compound & space group & system & functional & remark & result \\
\hline
ZrSnPt$_{3}$Se$_{10}$ & P3m1 & - & vdW-DF2 & - & electronic density of states near the Fermi level (within about 0.4 eV) 0.200 states/eV per atom \\
SrMnSn & P4/nmm & neutral $\mathrm{Sn_{i}}$, simulation box of 24 atoms & optPBE-vdW & - & cell spin magnetic moment 0.028 μB; maximum spin magnetic moment on a single atom 3.689 μB \\
(001)-oriented rock-salt CeSb surface & - & 9.4 Å thin film & PBEsol & - & mean nearest-neighbor separation 3.091 angstrom; film thickness (nucleus to nucleus) 6.422 angstrom; smallest interatomic separation 3.047 angstrom \\
Ti3AlC & Cmcm & neutral Al vacancy, 30-atom cell, from the pure elements & PET-OMat-S (machine-learned potential) & - & energy of formation 2.59 eV \\
AlWO4 & Cmmm, orthorhombic & bromine at the tungsten position, sublattice concentration 1/4 & r²SCAN & doubtful: the average over energy may be far from the value at the Fermi level itself, and can even change the other way & electronic density of states near the Fermi level (within about 0.4 eV) 0.222 states/eV per atom \\
Zr2TaSnSe8 & Pm & - & r²SCAN+D3(BJ) & - & mean interlayer spacing ⟨d⟩ 6.168 angstrom \\
YCuOSe & P4/nmm & - & r²SCAN & - & heat of formation -2.19 eV atom⁻¹ \\
Mg3Y3AgZn2 & P-62m & - & OFR2 & - & electronic density of states near the Fermi level (within about 0.2 eV) 0.834 states/eV per atom \\
Pb3SSeTe & P21/m & - & WC & doubtful: it includes the strain energy of another functional's geometry & heat of formation -0.44 eV atom⁻¹ \\
BiSb$_{2}$GaSe$_{6}$ & - & neutral $\mathrm{Se_{Sb}}$ (6-fold site) in a sheet, simulation box of 20 atoms & PBEsol & doubtful & work function 5.49 eV \\
ordered Ga$_{0.375}$Al$_{0.625}$Sb & R3m & - & PET-MAD-S 1.6+D3(BJ) (machine-learned potential) & - & single-crystal elastic constant C44 23.54 GPa; ν$_{VRH}$ 0.280; Vickers hardness predicted by an empirical model 4.057 GPa \\
YCu$_{3}$Ga$_{2}$ & Cmmm & $\mathrm{Zn_{Cu}}$ (8-fold site), substituted fraction x = 1/18 & r²SCAN+SOC & doubtful: it includes the strain energy of another functional's geometry & energy of substitution -0.13 eV \\